Computed values

LaYCu2Sb4 in P4mm, Zr substituting for La, 1 in 4
functional: PBEsol
substitution energy E<sub>sub</sub>: 1.67 eV

orthorhombic CoNiSi<sub>4</sub> in Pmmn, Cu substitutional on Co, substitution level 1/4
functional: PET-OMat-S (machine-learned potential)
substitution energy E<sub>sub</sub>: 1.90 eV

trigonal HfSnS<sub>2</sub>Te<sub>2</sub> in P3m1, Ga substitutional on Sn, doped at 1 in 4, biaxially strained by -0.5% in the (0001) plane
functional: rev-vdW-DF2
substitution energy E<sub>sub</sub>: -0.67 eV

tetragonal TiNbRu<sub>4</sub>Al<sub>2</sub> in P4/mmm, Hg substitutional on Al (site 2 of 2), substitution level 1/8
functional: LDA
substitution energy E<sub>sub</sub>: 3.16 eV

B2 NiGa in Pm-3m, Pb substituting for Ga, 1 in 16
functional: SevenNet-0 (machine-learned potential)
substitution energy E<sub>sub</sub>: 2.00 eV

NbMoRu2 in P4/mmm, Zr substituting for Nb, 1 in 8
functional: PBE
remark: doubtful: it includes the strain energy of another functional's geometry
substitution energy E<sub>sub</sub>: -0.40 eV

anatase-type SnO2 in I41/amd, Ti substituting for Sn, 1 in 10
functional: PET-OMAD-S+D3(BJ) (machine-learned potential)
substitution energy E<sub>sub</sub>: -3.82 eV

rhombohedral ScAlO<sub>3</sub> in R32, Ga substitutional on Al, substitution level 1/8
functional: LAK
remark: doubtful: it includes the strain energy of another functional's geometry
substitution energy E<sub>sub</sub>: 2.71 eV

Nb6BiSb in Pm-3, Ga substituting for Sb, 1 in 4
functional: PBEsol
substitution energy E<sub>sub</sub>: 0.78 eV

tetragonal ThGeTe in I4/mmm, P substitutional on Te, substitution level 1/10
functional: PBEsol
substitution energy E<sub>sub</sub>: 0.70 eV

monoclinic ordered Hf<sub>0.5</sub>Zr<sub>0.5</sub>S<sub>2</sub> in P2/m, Cl substitutional on S (next to 1 Hf and 2 Zr), biaxial strain: +2%, strain plane: (100) ({0001} in the hexagonal basis), doping level: 1 in 16
functional: rev-vdW-DF2
substitution energy E<sub>sub</sub>: -0.17 eV

rhombohedral HfTiBN in R3m, Na substitutional on Hf, substitution level 1/7
functional: MACE-MPA-0 (machine-learned potential)
substitution energy E<sub>sub</sub>: 4.73 eV

cubic HfTa<sub>3</sub>C<sub>4</sub> in Pm-3m, O substitutional on C (next to 2 Hf and 4 Ta), substitution level 1/16
functional: PBEsol
remark: doubtful: it includes the strain energy of another functional's geometry
substitution energy E<sub>sub</sub>: -3.06 eV

Bi5Sb3 in R3m, Pb substituting for Sb, 1 in 12
functional: LDA
remark: doubtful
substitution energy E<sub>sub</sub>: 0.30 eV

orthorhombic GaAl<sub>2</sub>P<sub>3</sub> in Imm2, Si substitutional on P (next to 2 Al and 2 Ga), substitution level 1/15
functional: PET-OMAD-S (machine-learned potential)
substitution energy E<sub>sub</sub>: 2.01 eV

hexagonal Cd<sub>2</sub>Mn<sub>3</sub>O<sub>8</sub> in P6<sub>3</sub>mc, F substitutional on O (next to 3 Mn), substitution level 1/16
functional: PBE
substitution energy E<sub>sub</sub>: -0.56 eV